Computed values

α-cristobalite SiO₂(101) surface with 4.9 single silanol groups/nm², reaction O-Zr(C5H5)(NMe2)2* + H2 → O-ZrH(C5H5)(NMe2)* + HNMe2 (co-reactant's ligand exchange; following O-H* + ZrCp(NMe2)3 → O-Zr(C5H5)(NMe2)2* + HNMe2; the grafted Zr is bonded to one O of the surface), periodic cell with a 1.63 nm² cross section by HSE06-D3(BJ)//r2SCAN+rVV10 with a ωB97M-V cluster correction (remark: not checked against measurements; includes a rearrangement after desorption; other bonds change too) -> desorption energy of the gaseous product -0.37 eV